| compound | symmetry | system | method | computed band gap [eV] |
|---|---|---|---|---|
| HgHfTiAg | Cmm2 | - | HSE06 | 0.00 |
| (0 0 1) Cs2MgCl4 surface | I4/mmm | 8.4 Å thick film | HSE06 | 5.81 |
| (1 0 0) TiRhPtZn surface | I-4m2 | 10.0 Å thick film | HSE06 | 0.00 |
| (10-11) Ti2Ni2Zn3 surface | R-3m | 10.7 Å thick film | LDA | 0.00 |
| Zr4NiGa | I422 | - | r²SCAN+rVV10 | 0.00 |
| BaPd2InGe | P4/nmm | - | HSE06 | 0.00 |
| Rb2TiBr4I2 | C2/m | - | HSE06 | 2.34 |
| (1 1 0) MgZrPdZn surface | F-43m | 4.6 Å thick film | HISS | 0.00 |
| La5Cu4Zn | P4/mmm | (110) surface, 5.1 Å film | HSE06 | 0.00 |
| Hf2Zr4PtAu3Ni2Al6 | Cm | - | HSEsol | 0.00 |
| NbSe4 | P4/mcc | - | mBEEF | 0.00 |
| CaLaCuTe3 | P21/m | (110) surface, 7.7 Å film | PBEsol | 1.13 |